Calculated properties

With r2SCAN meta-GGA, we obtain for CaMgS$_{2}$ (I4$_{1}$/amd) a ρ of 2.60 g/cm3 and a cohesive energy E$_{c}$ of 4.45 eV/atom.
Calculations on BiBO$_{3}$ (P6$_{3}$) with r2SCAN meta-GGA yield a ρ of 6.75 g/cm3 and a cohesive energy E$_{c}$ of 5.35 eV/atom.
Calculations on Ag$_{2}$SnTe$_{2}$Se (Cmc2$_{1}$) with r2SCAN+rVV10 yield a ρ of 5.96 g/cm3, a formation energy ΔE$_{cp}$ relative to the most competing phases of 56 meV atom⁻¹ and a cohesive energy E$_{c}$ of 3.05 eV/atom.
With r2SCAN meta-GGA, we obtain for Y$_{17}$Zr$_{2}$N$_{21}$ (P4mm) a ρ of 5.63 g/cm3, a formation energy ΔE$_{cp}$ relative to the most competing phases of 51 meV atom⁻¹, a cohesive energy E$_{c}$ of 6.38 eV/atom and a DOS(E$_{F}$) of 0.14 per eV per atom.
With r2SCAN meta-GGA, we obtain for Ta2SiB3 (Cmcm) a ρ of 11.31 g/cm3, a formation energy ΔE$_{cp}$ relative to the most competing phases of 63 meV atom⁻¹, a cohesive energy E$_{c}$ of 7.14 eV/atom and a DOS(E$_{F}$) of 0.30 per eV per atom.
With r2SCAN meta-GGA, we obtain for UTaC2 (Pnma) a ρ of 13.78 g/cm3, a formation energy ΔE$_{cp}$ relative to the most competing phases of 26 meV atom⁻¹, a cohesive energy E$_{c}$ of 7.74 eV/atom and a DOS(E$_{F}$) of 0.61 per eV per atom.
With r2SCAN meta-GGA, we obtain for V$_{4}$B$_{11}$ (P6/mmm) a ρ of 4.79 g/cm3, a formation energy ΔE$_{cp}$ relative to the most competing phases of 407 meV atom⁻¹, a cohesive energy E$_{c}$ of 5.97 eV/atom and a DOS(E$_{F}$) of 0.44 per eV per atom.
With r2SCAN meta-GGA, we obtain for TlGaTe$_{2}$ (C2) a ρ of 6.34 g/cm3, a formation energy ΔE$_{cp}$ relative to the most competing phases of 15 meV atom⁻¹ and a cohesive energy E$_{c}$ of 2.81 eV/atom.
Calculations on CaMnO12P4 (C2/c, monoclinic) with r2SCAN+U yield a ρ of 2.83 g/cm3 and a formation energy ΔE$_{cp}$ relative to the most competing phases of 1 meV atom⁻¹.
With r2SCAN+rVV10, we obtain for ScAlTe (P4/nmm) a ρ of 4.90 g/cm3, a cohesive energy E$_{c}$ of 4.21 eV/atom and a DOS(E$_{F}$) of 0.825 per eV per atom.
Calculations on Ni2SbTe2 (P63/mmc) with r2SCAN+rVV10 yield a ρ of 7.88 g/cm3, a formation energy ΔE$_{cp}$ relative to the most competing phases of -29 meV atom⁻¹, a cohesive energy E$_{c}$ of 3.78 eV/atom and a DOS(E$_{F}$) of 0.43 per eV per atom.
Calculations on Th$_{2}$Ge$_{2}$SiTe (Amm2) with r2SCAN meta-GGA yield a ρ of 8.54 g/cm3, a formation energy ΔE$_{cp}$ relative to the most competing phases of 13 meV atom⁻¹, a cohesive energy E$_{c}$ of 5.31 eV/atom and a DOS(E$_{F}$) of 0.34 per eV per atom.